Calculated properties

| Formula | Case | Method | Remark | Result |
|---|---|---|---|---|
| monoclinic HfO2, space group P21/c, with Ti substituted on 9.38% of the cation sublattice | fully relaxed, single Hf29Ti3O64 SQS | HSE06 on r2SCAN+rVV10 geometries | not checked against measurements | calculated band gap (counting any defect levels) 4.60 eV |
| LaScO3 in its perovskite form | (001) epilayer with -1% biaxial strain, sp. gr. P21/m | DD-PBE0 on r2SCAN+rVV10 geometries | not checked against measurements | calculated band gap 6.06 eV |
| polar orthorhombic (Pca21) ZrO2 with Si on 6.25% of the cation sites | clamped to the polar phase's (001) plane at -3% biaxial strain, in its own lowest orientation, one quasi-random Zr30Si2O64 cell | HSE06 on r2SCAN+rVV10 geometries | not checked against measurements | calculated band gap (counting any defect levels) 5.34 eV |
| antipolar o-Hf0.5Zr0.5O2 (Pbca) with 6.25% Cd cation substitution compensated by 3.12% vacancies on the O sublattice | fully relaxed, single Hf15Zr15Cd2O62 SQS | HSE06 on r2SCAN+rVV10 geometries | not checked against measurements | calculated band gap (counting any defect levels) 4.80 eV |
| (31-40) 180° domain wall in wurtzite ZnO | IDB* inversion domain boundary, kinks every 3½ unit cells, wall step by motion of these kinks, biaxial strain of -2% normal to the c axis | HSE06 on r2SCAN+rVV10 geometries | not checked against measurements; small changes of the gap are unreliable | calculated band gap (of a single domain, on the supercell's k-mesh) 2.51 eV; calculated band gap (with the walls, on the supercell's k-mesh) 2.52 eV; valence band edge relative to a single domain's 0.04 eV; conduction band edge relative to a single domain's 0.04 eV |
| monoclinic Hf0.5Zr0.5O2, space group P21/c, with Sn substituted on 6.25% of the cation sublattice | in-plane lattice fixed to the polar phase's (001) plane at +2% biaxial strain, most stable orientation of this phase, one Hf15Zr15Sn2O64 special quasirandom structure | DFT (PBEsol) | not checked against measurements | calculated band gap (counting any defect levels) 3.49 eV |
| 4-formula-unit perovskite SrTiO3 cell containing 2 Al in place of Ti and 1 vacant O site | most stable of the configurations tested, unstressed P4/mmm structure | DD-PBE0 on r2SCAN+rVV10 geometries | not checked against measurements | calculated band gap 4.07 eV |
| KTaO3 in its perovskite form | (001) epilayer with -2% biaxial strain, sp. gr. P4mm | r2SCAN+rVV10 | not checked against measurements | calculated band gap 2.77 eV |
| Hf0.5Zr0.5O2 in the monoclinic P21/c structure, Al content 6.25% of cation sites, oxygen-vacancy content 1.56% compensating and 3.12% uncompensated, per oxygen site | fully relaxed, single Hf15Zr15Al2O61 SQS | r2SCAN meta-GGA | not checked against measurements | calculated band gap (counting any defect levels) 1.15 eV |
| polar orthorhombic (Pca21) Hf0.5Zr0.5O2 with Fe on 18.8% of the cation sites and compensating vacancies on 4.69% of the O sites | stress-free, one quasi-random Hf13Zr13Fe6O61 cell, uniform polarization reversal through the tetragonal structure | HSE06 on r2SCAN+rVV10 geometries | an electronic state is unsure; the tetragonal structure is no minimum here, so the path may pass by others | calculated band gap (at the transition state) 3.51 eV |
| tetragonal P42/nmc HfO2 co-doped with Ta on 12.5% of cation sites and N on 6.25% of anion sites | fully relaxed, single Hf28Ta4O60N4 SQS | HSE06 hybrid DFT | not checked against measurements; the tetragonal cell is distorted, and is tetragonal only on average | calculated band gap (counting any defect levels) 4.71 eV |
| perovskite SrTiO3 | (110) film clamped to the lattice of BaSnO3, space group Cc | HSE06 on r2SCAN+rVV10 geometries | not checked against measurements | calculated band gap 4.05 eV |
| Zr-doped SrTiO3 perovskite (1 Zr replacing Ti per 4 f.u.) | epitaxial (001) film, -2% in-plane biaxial strain, P4 symmetry | HSE06 on r2SCAN+rVV10 geometries | not checked against measurements; for one orientation of the dopants | calculated band gap 3.66 eV |
| Sc/Ta-substituted TiO2 with the α-PbO2 crystal structure (1 Ti-site Sc and 1 Ti-site Ta per 8 f.u.) | most stable of the configurations tested, unstressed, C2 space group | HSE06 on r2SCAN+rVV10 geometries | not checked against measurements; the α-PbO2-type cell's phonons weren't tested | calculated band gap 4.39 eV |
| 90° H-T (head-to-tail) DW with wall plane (011) in Hf0.75Zr0.25O2 (Pca2_1, No. 29) | a twin that exchanges b and c, by the operation (a,c,-b), cations ordered with one Zr in each 12-atom cell | HSE06 on r2SCAN+rVV10 geometries | not checked against measurements | calculated band gap (of a single domain, on the supercell's k-mesh) 5.82 eV; calculated band gap (with the walls, on the supercell's k-mesh) 5.34 eV; valence band edge relative to a single domain's 0.07 eV; conduction band edge relative to a single domain's -0.40 eV; size of the potential step across the wall 0.42 eV |
| Zr-doped zinc-blende GaN (12.5% of cation sites) with 4.17% compensating cation vacancies | fully relaxed, single Ga40Zr6N48 SQS | r2SCAN+rVV10 | the same calculation in HSE06 missed its lab check | calculated band gap (counting any defect levels) 1.75 eV |
| tetragonal (P42/nmc) Hf0.5Zr0.5O2 with Ga on 12.5% of the cation sites and compensating vacancies on 3.12% of the O sites | clamped to the polar phase's (001) plane at -2% biaxial strain, in its own lowest orientation, one quasi-random Hf14Zr14Ga4O62 cell | r2SCAN+rVV10 | not checked against measurements; the tetragonal cell is distorted, and is tetragonal only on average | calculated band gap (counting any defect levels) 4.20 eV |
| TiO2 in the rutile structure | (101) film strained by 50% of its lattice mismatch with MoO2, P1 phase | HSE06 on r2SCAN+rVV10 geometries | not checked against measurements; its symmetry isn't settled | calculated band gap 3.47 eV |
| monoclinic (P21/c) HfO2 with Ce on 12.5% of the cation sites | clamped to the polar phase's (111) plane at 0% biaxial strain, in its own lowest orientation, one quasi-random Hf28Ce4O64 cell | HSE06 on r2SCAN+rVV10 geometries | not checked against measurements; the monoclinic phase is strongly distorted | calculated band gap (counting any defect levels) 3.99 eV |
| layered hexagonal (held flat) GaN with Gd on 4.17% of the cation sites | stress-free, one quasi-random Ga46Gd2N48 cell | HSE06 on r2SCAN+rVV10 geometries | this method missed its lab check; 4f levels left out | calculated band gap (counting any defect levels) 2.61 eV |
| polar orthorhombic (Pca21) HfO2 with La on 3.12% of the cation sites, Al on 3.12% of the cation sites and compensating vacancies on 1.56% of the O sites | stress-free, one quasi-random Hf30LaAlO63 cell, uniform polarization reversal through the tetragonal structure | HSE06 on r2SCAN+rVV10 geometries | the tetragonal structure is distorted | calculated band gap (at the transition state) 5.42 eV |
| polar orthorhombic (Pca21) Hf0.5Zr0.5O2 with Gd on 6.25% of the cation sites and compensating vacancies on 1.56% of the O sites | (001) film at -3% biaxial strain, one quasi-random Hf15Zr15Gd2O63 cell, uniform polarization reversal with oxygen crossing the cation planes, through Pbcm | HSE06 on r2SCAN+rVV10 geometries | 4f levels left out | calculated band gap (at the transition state) 4.82 eV |
| polar orthorhombic (Pca21) Hf0.5Zr0.5O2 with Yb on 6.25% of the cation sites and compensating vacancies on 1.56% of the O sites | stress-free, one quasi-random Hf15Zr15Yb2O63 cell, uniform polarization reversal with the polar and spacer layers swapping roles | HSE06 on r2SCAN+rVV10 geometries | 4f levels left out | calculated band gap (at the transition state) 5.27 eV |
| La-doped rocksalt Al0.83Sc0.17N with 4.17% of the cation sites substituted | fully relaxed, single Al38Sc8La2N48 SQS | HSE06 on r2SCAN+rVV10 geometries | this method missed its lab check | calculated band gap (counting any defect levels) 2.86 eV |